Calculated properties

1. HfZrO4 (space group Pc), C on O's site next to interstitial H, polar orthorhombic phase, Hf and Zr in alternate (001) planes, charge 0, spin 1/2, on the O site with 2 Hf and 1 Zr at a mean 2.11 Å, about C1 symmetry: r²SCAN on HSE06 geometries (remark: this charge is never the stable one) total carbon spin population 0.65 electrons, total hydrogen spin population 0.06 electrons, total hafnium spin population 0.06 electrons, total oxygen spin population 0.18 electrons, total zirconium spin population 0.05 electrons